LaScNi2Ga2(10-10) surface [P-3m1], d_slab = 14.7 Å / HSE12s (remark: doubtful: the cells may differ in a second way, such as a distortion that only some of them made, so their differences needn't come from the stated change) / mean density of states in a window of roughly ±0.2 eV centred on EF: 0.579 states/eV per atom